DFT results

Formula, Functional, Remark, Energy of formation (E_form) [eV per atom]
"melt-quenched amorphous Ge–Si–S (17 at.% Ge, 18 at.% Si and 65 at.% S)", r2SCAN+D3, a learned potential made the glass, -0.476
melt-quenched amorphous silicon tantalum oxide (Ta/(Si+Ta) = 0.06), r²SCAN, a learned potential made the glass, -2.911
amorphous Si86Y14 oxynitride with 9% N, r²SCAN, a learned potential made the glass, -2.808
melt-quenched amorphous SiYOx (Si:Y = 74:26), r²SCAN, a learned potential made the glass, -3.118